Computed values

ordered Sc0.5Al0.5N [P4/mmm, #123], P = 6 GPa by DFT-PBEsol → lowest optical phonon at the zone centre (negative if imaginary) 261.8 cm⁻¹
LaYP2 [P4/mmm] by DFT (LDA) → lowest optical phonon at the zone centre (negative if imaginary) 104.7 cm⁻¹
ordered GaP0.5As0.5 [P3m1, #156], +2.4% biaxial strain in (0001), no Poisson relaxation by GFN1-xTB (tight binding) → lowest optical phonon at the zone centre (negative if imaginary) 60.68 cm⁻¹
rutile magnesium fluoride, uniaxially strained by -3% along [100] by DFT-PBEsol → lowest optical phonon at the zone centre (negative if imaginary) 84.77 cm⁻¹, mean electronic relative permittivity 2.003 [expt.: unstrained MgF2 (rutile, P42/mnm): electronic permittivity 1.91]
rubidium cadmium trifluoride (RbCdF3) [Pm-3m, #221], lattice parameters set to CsCdF3 values by DFT (LDA) → lowest optical phonon at the zone centre (negative if imaginary) 51.06 cm⁻¹
Bi1 Ca3 N1 [Pm-3m, #221], lattice parameters set to Sr3NBi values by PET-OMAD-S (machine-learned potential) → lowest optical phonon at the zone centre (negative if imaginary) 59.53 cm⁻¹
Hf1 O4 W1 [Pc, #7] by MACE-MPA-0 (machine-learned potential) → lowest optical phonon at the zone centre (negative if imaginary) 84.09 cm⁻¹
CuO [P42/mmc], +1% uniaxial strain along [110] by AM05 → lowest optical phonon at the zone centre (negative if imaginary) 162.9 cm⁻¹
Re1 S1 Te1 [P6_3mc, #186] by DFT (LDA) → lowest optical phonon at the zone centre (negative if imaginary) 24.80 cm⁻¹
zirconium oxide (ZrO2) [P4_2/nmc, #137], uniaxially strained by -1.5% along [110] by DFT-PBEsol → lowest optical phonon at the zone centre (negative if imaginary) 124.7 cm⁻¹, mean electronic relative permittivity 5.589, long-wavelength refractive index (mean over directions) 2.364 [expt.: ZrO2 (tetragonal, P42/nmc): refractive index 2.05 (film, visible region, approximate); unstrained ZrO2 (tetragonal, P42/nmc): electronic permittivity 4.9 (average over directions)]
Ba2 H6 Pd1 [Cmce, #64] by PET-MAD-S 1.6 (machine-learned potential) → lowest optical phonon at the zone centre (negative if imaginary) 56.81 cm⁻¹
cubic Ag2O [Pn-3m] by LDA+U → lowest optical phonon at the zone centre (negative if imaginary) 40.17 cm⁻¹